Calculated properties

## the reaction RuO(cod)* → RuO* + cod* on Ru(0001), cod: 1,5-cyclooctadiene
rev-vdW-DF2 results
remark: this method puts whole depositions too far uphill
reaction energy (each species adsorbed separately): 0.22 eV

## reaction HF* → F* + H* on Ni/Si-terminated NiSi(010) (axes b < a < c)
rev-vdW-DF2 results
remark: not checked against measurements
reaction energy (each species adsorbed separately): -1.82 eV

## reaction IrCp(CO)2* + H* → Ir(CO)2* + CpH* on Ir(211)
optB88-vdW//rev-vdW-DF2 results
remark: this method puts whole depositions too far uphill; a pose with a barely broken bond is lower
reaction energy (each species adsorbed separately): -0.58 eV

## a-HfO2 slab with 6.7 surface OH per nm², reaction O-H* + HfCl4 → O-HfCl3* + HCl at a full inhibitor layer of trimethoxy(propyl)silane (bound by Si(nPr)(OMe)3 + H* → SiC5H13O2* + CH4O; 2.5 per nm²), supercell area of 1.19 nm²
rev-vdW-DF2//r2SCAN+rVV10 results
remark: not checked against measurements; one patch of a glass that a learned potential made
reaction energy (from the separated reactants to the separated products): 0.38 eV

## clean (11-20)-oriented InN surface, reaction Ge (adatom) + In (top layer) → Ge (top layer) + In (adatom) (an adatom's exchange into the top layer), surface supercell of 1.40 nm²
rev-vdW-DF2//r2SCAN+rVV10 results
remark: not checked against measurements
reaction energy: -1.33 eV

## the reaction cyclo[CH(SiH2)CHCHCHCH]* → (Cp)* + SiH2* on Ni-terminated δ-Ni2Si(100) (axes b < a < c)
rev-vdW-DF2 results
remark: not checked against measurements
reaction energy (each species adsorbed separately): 0.26 eV

## amorphous Al2O3 with 7.2 OH per nm², reaction O-H* + Ru(chd)(CO)3 → O-Ru(CO)3(chd·H)* (Ru(chd)(CO)3 = tricarbonyl(1,3-cyclohexadiene)ruthenium), 1.11 nm² cell
r2SCAN+rVV10 results
remark: not checked against measurements; one patch of a glass that a learned potential made; the slab has a lower form
reaction energy (from the separated reactants to the adsorbed products): 0.13 eV

## hexagonal-phase La2O3(0001) hydroxylated to 10.0 OH groups/nm², reaction O-H* + HfCl4 → O-HfCl3* + HCl, supercell area of 1.20 nm²
ωB97M-V//r2SCAN+rVV10 results
remark: not checked against measurements; other bonds change too; the slab has a lower form; the surface has many forms, and lower ones may exist
reaction energy (from the separated reactants to the adsorbed products): -2.74 eV
reaction energy (from the separated reactants to the separated products): -2.29 eV
desorption energy of the gaseous product: 0.46 eV

## Si(111) with one H on each top Si atom, etch step (*Si)SiCl3 + Cl(g) → *Si• + SiCl4(g) (Cl• breaking the last Si-Si back bond; once the site has reacted with 2 HCl), cell area 1.15 nm²
rev-vdW-DF2//r2SCAN+rVV10 results
remark: not checked against measurements; its electronic state is in doubt; the path was followed in a higher electronic state; without the halogen atom's spin-orbit coupling
reaction energy (from the separated reactants to the adsorbed products, before desorption): -2.96 eV

## step Si2H6* + I* → SiH3SiH2* + HI* on TaSi2(10-12) with Si termination
r2SCAN+rVV10//rev-vdW-DF2 results
remark: not checked against measurements; an adsorbate has partly split; the surface itself rearranges
reaction energy (each species adsorbed separately): 1.30 eV

## CH2CCH2* dissociation to CH2CCH* + H* at the (111) surface of molybdenum
rev-vdW-DF2 results
remark: not checked against measurements
reaction energy (each species adsorbed separately): -0.79 eV

## reaction Co(CH3C(O)CHC(CH2)O)(acac)2* → Co(acac)2* + CH3C(O)CHC(CH2)O* on Al/Co-terminated CoAl(110), acac: acetylacetonate
r2SCAN+rVV10//rev-vdW-DF2 results
remark: this method puts whole depositions too far uphill; close to its periodic image, so may depend on the cell's size; the slab's lower magnetic state isn't used
reaction energy (each species adsorbed separately): -0.60 eV

## scission of CH2NH* into CHNH* and H* on the (011) face of IrSi terminated by Si (axes b < a < c)
RPBE//rev-vdW-DF2 results
remark: not checked against measurements
reaction energy (each species adsorbed separately): -0.18 eV

## hydroxylated m-ZrO2(-111) with 4.5 × 10¹⁴ bridging OH/cm², reaction [C4H10O3P]H* + MoO2Cl2 → [C4H10O3P]MoO2Cl* + HCl at a full inhibitor layer of butylphosphonic acid (bound by BuPO3H2 + OH* → PC4H10O3* + H2O; 4.5 per nm²), supercell area of 1.33 nm²
ωB97M-V//r2SCAN+rVV10 results
remark: not checked against measurements; a chelated product may be lower; the reference layer relaxed to a lower form; the separated products may be too high
reaction energy (from the separated reactants to the separated products): 0.17 eV

## AlN (0001) face covered with adsorbed hydrogen, reaction Ga(CH3)3(g) + H* → Ga(CH3)2* + CH4(g) (exchange with a surface group; the molecule's C atom bonds to the surface group's H atom, and the rest of the molecule stays on the surface) at a surface Al atom, 75% H coverage of the top-layer atoms, lateral cell area 1.00 nm²
rev-vdW-DF2//r2SCAN+rVV10 results
remark: not checked against measurements; other bonds change too; the product isn't quite the equation's
reaction energy (from the separated reactants to the separated products): 0.01 eV
reaction energy (from the separated reactants to the adsorbed products, before desorption): -0.12 eV
desorption energy of the gaseous product: 0.13 eV

## a-SiCN:H (39 at.% H, Si36N22C28H54), reaction Si-CH3 + CH3OH → Si-OCH3 + CH4 of one molecule with one Si-CH3 bond, at one 1.86 Å Si–C bond selected for a low-energy product, attacked Si coordinated by 1 H, 2 N and 1 C, leaving C by 3 H and 1 Si at 105°, 107° and 120° to that bond
rev-vdW-DF2 on r2SCAN+rVV10 geometries results
remark: the same calculation in r2SCAN+rVV10 missed its lab check on reaction energies; the glass is a bond-switching model
reaction energy (from the free gas and the empty glass, with the by-product removed to the gas, negative if favourable): -1.46 eV